Simulation summary

Calculations on Cu₅Ga₃La₂ in Ibam, no. 72 with r2SCAN yield a lanthanum electric field gradient (V_zz) of 3.62 ×10²¹ V/m², an asymmetry parameter of the electric field gradient at La of 0.48, a magnitude of C_Q(La) of 18.0 MHz and a highest nuclear quadrupole resonance frequency of lanthanum of 3.77 MHz.

Calculations on Mg₅Rh₂ in R3̄m, no. 166 with r2SCAN yield a rhodium electric field gradient (V_zz) of -2.09 ×10²¹ V/m² and an asymmetry parameter of the electric field gradient at Rh of 0.00.

With r2SCAN, we obtain for LaMg2InSn in Cmcm a lanthanum electric field gradient (V_zz) of -2.77 ×10²¹ V/m², an asymmetry parameter of the electric field gradient at La of 0.03, a magnitude of C_Q(La) of 13.8 MHz, a highest nuclear quadrupole resonance frequency of lanthanum of 2.95 MHz, a magnesium electric field gradient (V_zz) of 0.40 ×10²¹ V/m² and an asymmetry parameter of the electric field gradient at Mg of 0.35.

With r2SCAN, we obtain for AcRu2B2 in Fddd a boron electric field gradient (V_zz) of -1.03 ×10²¹ V/m², an asymmetry parameter of the electric field gradient at B of 0.82, a magnitude of C_Q(B) of 1.01 MHz and a highest nuclear quadrupole resonance frequency of boron of 0.558 MHz.

Calculations on Fe₂Ti₂Zn in Immm, no. 71 with r2SCAN yield a zinc electric field gradient (V_zz) of 7.32 ×10²¹ V/m², an asymmetry parameter of the electric field gradient at Zn of 0.74, a magnitude of C_Q(Zn) of 21.6 MHz and a highest nuclear quadrupole resonance frequency of zinc of 5.97 MHz.

With r2SCAN, we obtain for CoPPa in P3̄m1, no. 164 a cobalt electric field gradient (V_zz) of 4.15 ×10²¹ V/m², an asymmetry parameter of the electric field gradient at Co of 0.00, a magnitude of C_Q(Co) of 42.1 MHz, a highest nuclear quadrupole resonance frequency of cobalt of 9.03 MHz, a phosphorus electric field gradient (V_zz) of -0.52 ×10²¹ V/m² and an asymmetry parameter of the electric field gradient at P of 0.00.

Calculations on Al₉Ni₃Y in R32, no. 155 with r2SCAN yield an yttrium electric field gradient (V_zz) of -0.03 ×10²¹ V/m², a nickel electric field gradient (V_zz) of 0.76 ×10²¹ V/m², an asymmetry parameter of the electric field gradient at Ni of 0.32, a magnitude of C_Q(Ni) of 2.97 MHz and a highest nuclear quadrupole resonance frequency of nickel of 1.51 MHz.

Calculations on BaZn2Al2 in I4/mmm with r2SCAN yield a barium electric field gradient (V_zz) of 2.73 ×10²¹ V/m², an asymmetry parameter of the electric field gradient at Ba of 0.00, a magnitude of C_Q(Ba) of 15.6 MHz, a highest nuclear quadrupole resonance frequency of barium of 7.78 MHz, a zinc electric field gradient (V_zz) of 0.30 ×10²¹ V/m² and an asymmetry parameter of the electric field gradient at Zn of 0.00.

Calculations on CsI₈Pb₂V in P1̄, no. 2 with r2SCAN+U+rVV10 yield a vanadium electric field gradient (V_zz) of 7.03 ×10²¹ V/m², an asymmetry parameter of the electric field gradient at V of 0.26, a magnitude of C_Q(V) of 8.84 MHz and a highest nuclear quadrupole resonance frequency of vanadium of 1.88 MHz.

Calculations on Cs₂MnO₈Zr₃ in R3m, no. 160 with r2SCAN+U yield a manganese electric field gradient (V_zz) of 5.96 ×10²¹ V/m², an asymmetry parameter of the electric field gradient at Mn of 0.00, a magnitude of C_Q(Mn) of 47.6 MHz, a highest nuclear quadrupole resonance frequency of manganese of 14.3 MHz, a zirconium electric field gradient (V_zz) of 12.0 ×10²¹ V/m² and an asymmetry parameter of the electric field gradient at Zr of 0.02.

Calculations on CoF₆Li₂Ni in R3, no. 146 with r2SCAN+U yield a nickel electric field gradient (V_zz) of -0.093 ×10²¹ V/m², an asymmetry parameter of the electric field gradient at Ni of 0.00, a magnitude of C_Q(Ni) of 0.364 MHz, a highest nuclear quadrupole resonance frequency of nickel of 0.182 MHz, a cobalt electric field gradient (V_zz) of 9.32 ×10²¹ V/m² and an asymmetry parameter of the electric field gradient at Co of 0.00.

With r2SCAN, we obtain for B₅KO₉Pb in P2₁/c, no. 14 a potassium electric field gradient (V_zz) of 2.39 ×10²¹ V/m², an asymmetry parameter of the electric field gradient at K of 0.80, a magnitude of C_Q(K) of 3.49 MHz, a highest nuclear quadrupole resonance frequency of potassium of 1.92 MHz, a lead electric field gradient (V_zz) of -30.8 ×10²¹ V/m² and an asymmetry parameter of the electric field gradient at Pb of 0.76.

With r2SCAN+U+rVV10, we obtain for RbTl2MoCl8 in P2/m a molybdenum electric field gradient (V_zz) of 1.90 ×10²¹ V/m², an asymmetry parameter of the electric field gradient at Mo of 0.21, a magnitude of C_Q(Mo) of 1.01 MHz and a highest nuclear quadrupole resonance frequency of molybdenum of 0.300 MHz.

With r2SCAN, we obtain for AlCaIr₂Si in P4/nmm, no. 129 a calcium electric field gradient (V_zz) of 1.27 ×10²¹ V/m², an asymmetry parameter of the electric field gradient at Ca of 0.00, a magnitude of C_Q(Ca) of 1.25 MHz, a highest nuclear quadrupole resonance frequency of calcium of 0.268 MHz, an aluminum electric field gradient (V_zz) of -0.18 ×10²¹ V/m² and an asymmetry parameter of the electric field gradient at Al of 0.00.

With r2SCAN+U, we obtain for AgVO(AsO4) in C2/c a silver electric field gradient (V_zz) of 6.39 ×10²¹ V/m², an asymmetry parameter of the electric field gradient at Ag of 0.39, a vanadium electric field gradient (V_zz) of -3.16 ×10²¹ V/m², an asymmetry parameter of the electric field gradient at V of 0.45, a magnitude of C_Q(V) of 3.97 MHz and a highest nuclear quadrupole resonance frequency of vanadium of 0.833 MHz.

Calculations on Ag₄GaSr in Cmmm, no. 65 with r2SCAN yield a strontium electric field gradient (V_zz) of 3.99 ×10²¹ V/m², an asymmetry parameter of the electric field gradient at Sr of 0.06, a magnitude of C_Q(Sr) of 29.4 MHz, a highest nuclear quadrupole resonance frequency of strontium of 4.90 MHz, a gallium electric field gradient (V_zz) of -1.99 ×10²¹ V/m² and an asymmetry parameter of the electric field gradient at Ga of 0.24.

With r2SCAN+U, we obtain for CuMnO₆Sr₃ in C2/c, no. 15 a copper electric field gradient (V_zz) of -9.64 ×10²¹ V/m², an asymmetry parameter of the electric field gradient at Cu of 0.36, a magnitude of C_Q(Cu) of 51.3 MHz, a highest nuclear quadrupole resonance frequency of copper of 26.2 MHz, a manganese electric field gradient (V_zz) of -3.38 ×10²¹ V/m² and an asymmetry parameter of the electric field gradient at Mn of 0.49.

With r2SCAN+rVV10, we obtain for C28H32CdN2O4P2S4 in P-1 a phosphorus electric field gradient (V_zz) of 4.61 ×10²¹ V/m² and an asymmetry parameter of the electric field gradient at P of 0.47.

With r2SCAN, we obtain for EuSi6 in Cmcm a europium electric field gradient (V_zz) of 5.30 ×10²¹ V/m², an asymmetry parameter of the electric field gradient at Eu of 0.27, a magnitude of C_Q(Eu) of 116 MHz and a highest nuclear quadrupole resonance frequency of europium of 34.2 MHz.

With r2SCAN, we obtain for Zr4AuAlN2 in P-6m2 an aluminum electric field gradient (V_zz) of -5.12 ×10²¹ V/m², an asymmetry parameter of the electric field gradient at Al of 0.00, a magnitude of C_Q(Al) of 18.2 MHz, a highest nuclear quadrupole resonance frequency of aluminum of 5.45 MHz, a nitrogen electric field gradient (V_zz) of -0.44 ×10²¹ V/m² and an asymmetry parameter of the electric field gradient at N of 0.00.

Calculations on HfNa₂Sc₂Se₆ in C2/m, no. 12 with r2SCAN+rVV10 yield a sodium electric field gradient (V_zz) of -0.194 ×10²¹ V/m², an asymmetry parameter of the electric field gradient at Na of 0.14, a magnitude of C_Q(Na) of 0.488 MHz, a highest nuclear quadrupole resonance frequency of sodium of 0.245 MHz, a scandium electric field gradient (V_zz) of -0.37 ×10²¹ V/m² and an asymmetry parameter of the electric field gradient at Sc of 0.94.

Calculations on Cl₆PbRuTl in P3̄1c, no. 163 with r2SCAN+rVV10 yield a thallium electric field gradient (V_zz) of -0.21 ×10²¹ V/m², an asymmetry parameter of the electric field gradient at Tl of 0.00, a lead electric field gradient (V_zz) of 15.4 ×10²¹ V/m², an asymmetry parameter of the electric field gradient at Pb of 0.00, a ruthenium electric field gradient (V_zz) of 17.5 ×10²¹ V/m² and an asymmetry parameter of the electric field gradient at Ru of 0.00.

With r2SCAN+U+rVV10, we obtain for RbTlCoI4 in P21/m a rubidium electric field gradient (V_zz) of -2.33 ×10²¹ V/m², an asymmetry parameter of the electric field gradient at Rb of 0.45, a magnitude of C_Q(Rb) of 7.52 MHz, a highest nuclear quadrupole resonance frequency of rubidium of 3.88 MHz, a thallium electric field gradient (V_zz) of -3.74 ×10²¹ V/m² and an asymmetry parameter of the electric field gradient at Tl of 0.14.

Calculations on CrSiO3 in C2/c with r2SCAN+U yield a silicon electric field gradient (V_zz) of -2.97 ×10²¹ V/m² and an asymmetry parameter of the electric field gradient at Si of 0.36.

With r2SCAN, we obtain for La2MnFeSi4 in Amm2 a manganese electric field gradient (V_zz) of 0.19 ×10²¹ V/m², an asymmetry parameter of the electric field gradient at Mn of 0.96, a magnitude of C_Q(Mn) of 1.55 MHz, a highest nuclear quadrupole resonance frequency of manganese of 0.413 MHz, an iron electric field gradient (V_zz) of 3.13 ×10²¹ V/m² and an asymmetry parameter of the electric field gradient at Fe of 0.44.

With r2SCAN, we obtain for La17Al4Ge9N33 in F-43m an aluminum electric field gradient (V_zz) of 1.36 ×10²¹ V/m², an asymmetry parameter of the electric field gradient at Al of 0.00, a magnitude of C_Q(Al) of 4.82 MHz and a highest nuclear quadrupole resonance frequency of aluminum of 1.45 MHz.

With r2SCAN, we obtain for OTa in Pm3̄m, no. 221 a tantalum electric field gradient (V_zz) of -31.9 ×10²¹ V/m², an asymmetry parameter of the electric field gradient at Ta of 0.00, a magnitude of C_Q(Ta) of 2445 MHz, a highest nuclear quadrupole resonance frequency of tantalum of 524 MHz, an oxygen electric field gradient (V_zz) of -1.98 ×10²¹ V/m² and an asymmetry parameter of the electric field gradient at O of 0.00.

With r2SCAN+rVV10, we obtain for AgTlAt2 in I4/mcm a silver electric field gradient (V_zz) of -2.78 ×10²¹ V/m², an asymmetry parameter of the electric field gradient at Ag of 0.00, a thallium electric field gradient (V_zz) of 1.77 ×10²¹ V/m², an asymmetry parameter of the electric field gradient at Tl of 0.00, an astatine electric field gradient (V_zz) of 19.2 ×10²¹ V/m² and an asymmetry parameter of the electric field gradient at At of 0.40.

With r2SCAN+U, we obtain for CoCuO₈P₂ in P2₁/m, no. 11 a copper electric field gradient (V_zz) of -16.7 ×10²¹ V/m², an asymmetry parameter of the electric field gradient at Cu of 0.33, a magnitude of C_Q(Cu) of 89.0 MHz, a highest nuclear quadrupole resonance frequency of copper of 45.3 MHz, a cobalt electric field gradient (V_zz) of 14.9 ×10²¹ V/m² and an asymmetry parameter of the electric field gradient at Co of 0.75.

With r2SCAN+U+rVV10, we obtain for AgBr₆MnRb in P312, no. 149 a rubidium electric field gradient (V_zz) of -2.20 ×10²¹ V/m², an asymmetry parameter of the electric field gradient at Rb of 0.00, a magnitude of C_Q(Rb) of 7.10 MHz, a highest nuclear quadrupole resonance frequency of rubidium of 3.55 MHz, a silver electric field gradient (V_zz) of 1.16 ×10²¹ V/m² and an asymmetry parameter of the electric field gradient at Ag of 0.00.

Calculations on AuCu₂PS₄ in I4̄2m, no. 121 with r2SCAN yield a sulfur electric field gradient (V_zz) of 16.8 ×10²¹ V/m², an asymmetry parameter of the electric field gradient at S of 0.11, a magnitude of C_Q(S) of 28.2 MHz and a highest nuclear quadrupole resonance frequency of sulfur of 14.1 MHz.

With r2SCAN, we obtain for CdGeIn₂N₄ in I4̄2m, no. 121 a germanium electric field gradient (V_zz) of -1.12 ×10²¹ V/m², an asymmetry parameter of the electric field gradient at Ge of 0.00, a magnitude of C_Q(Ge) of 5.32 MHz, a highest nuclear quadrupole resonance frequency of germanium of 0.886 MHz, a nitrogen electric field gradient (V_zz) of 2.36 ×10²¹ V/m² and an asymmetry parameter of the electric field gradient at N of 0.85.